DFT results

1. m-hafnium(IV) oxide, Ti substituting for Hf paired with Ba substituting for Hf, charge -3, spin 1/2, about C1 symmetry, nucleus: O with 1 Ti at 1.83 Å, 1 Hf at 2.03 Å and 1 Ba at 2.40 Å, 1.83 Å from the atom with the most spin: PBEsol on HSE06 geometries ¹⁷O hyperfine coupling (Axx + Ayy + Azz)/3 3.56 MHz, ¹⁷O anisotropic HFCC A_aniso (A∥ = A_iso + 2A_aniso) -1.16 MHz, CQ(¹⁷O) 1.83 MHz, site spin magnetisation (Voronoi-cell integration) -0.013 electrons
2. alpha-aluminum(III) oxide [R-3c, No. 167], Al monovacancy paired with Ga substituting for Al, charge -2, spin 1/2, about C1 symmetry, nucleus: O with 3 Al at 1.86 to 2.00 Å, with the most spin: DD-PBE0 on HSE06 geometries ¹⁷O hyperfine coupling (Axx + Ayy + Azz)/3 -59.2 MHz, ¹⁷O anisotropic HFCC A_aniso (A∥ = A_iso + 2A_aniso) -129 MHz, CQ(¹⁷O) -13.8 MHz, site spin magnetisation (Voronoi-cell integration) 0.835 electrons